We ran HSE06 hybrid DFT on the Ga_Al–La_Al pair in corundum (Al2O3) (charge +2, spin 1, about C1 symmetry, nucleus: La with 10 O at 2.14 to 3.01 Å, part of the defect, 4.19 Å from the atom with the most spin) (remark: the isotropic part lacks core polarization) and found that its principal ¹³⁹La hyperfine value (smallest in size) is 27.5 MHz, its principal ¹³⁹La hyperfine value (middle in size) is 51.1 MHz and its principal ¹³⁹La hyperfine value (largest in size) is 102 MHz. We ran RPBE on rescaled PBEsol geometries on the open ledge with line direction [11-2] on the (111)-oriented surface of Pt [Fm-3m, no. 225] (unreconstructed, one layer high) (remark: not checked against measurements; fitted to a few narrow terraces) and found that its step-step repulsion coefficient A (in an energy per length of A/w² for terraces of width w) is 1431 meV Å. We ran rev-vdW-DF2 on the band of the umbrella of GeH3 bonded to Ge (one mode per cell) at the reacting site after the step GeH4(g) → GeH3* + H* (at the two atoms of one dimer (bare Ge and bare Ge)) on clean Ge(001)-2×1 (2.6 nm² cell) (remark: not checked against measurements; the product may have lower forms) and found that its infrared intensity (per cell, field normal to the surface) is 110 km/mol. When a Cl atom (bonded to Mo, and to Hf of the surface; accepting an H bond from N) of intact adsorbed MoO2Cl2 on aminated m-HfO2(001) with 3.8 bridging NH2/nm² and 3.8 bridging OH/nm² (coverage 0.95 per nm²) is calculated with r2SCAN+rVV10 (remark: the surface is metastable, as it has a lower form), the bond length Cl-Mo is 2.63 Å, the bond length Cl-Hf (to the surface) is 2.72 Å, the hydrogen-bond length from H to its acceptor (accepted from N) is 2.44 Å and the height above the adsorbate-free surface's top heavy atom is 1.2 Å. We ran HSE06 hybrid DFT on Ca on Ga's site next to a vacancy of Ga in beta-Ga2O3 [C2/m] (on the Ga site with 4 O neighbours at a mean 1.84 Å and the Ga site with 6 O neighbours at a mean 2.00 Å, net spin 2 μB at charge 0 and 1 μB at charge -1) (remark: the same atoms are lower as another defect; the host also self-traps holes; such barriers missed their lab check, and real ones can be far lower) and found that its Marcus capture barrier (hole capture at charge -1) is 0.04 eV. We ran RPBE on rescaled rev-vdW-DF2 geometries on interstitial C in the Mo(100) subsurface (1.3 C atoms/nm², most stable site 2.15 to 4.3 Å deep) (remark: the same calculation in rev-vdW-DF2 missed its lab check on pure metals) and found that its absorption energy (C taken from gaseous CH4 minus 2 H2, negative if exothermic) is 2.42 eV and its energy relative to C on the surface is 2.30 eV. When the gas-phase ion-pair formation e⁻ + Te(tBu)Cl → Te(tBu)⁺ + Cl⁻ + e⁻ is calculated with PBE0-D3(BJ)//ωB97X-D3(BJ) (remark: not checked against measurements), the thermochemical threshold energy at 0 K is 7.13 eV. We ran HSE06 hybrid DFT on a neighbouring pair of P_Se substitutions in the same Se sublayer of a free-standing 2H-WSe2 monolayer (remark: such sites, shapes and spins missed their lab check) and found that its net spin moment (charge +1) is 1 μB, its net spin moment (charge -1) is 1 μB and its net spin moment (charge -2) is 0.0 μB.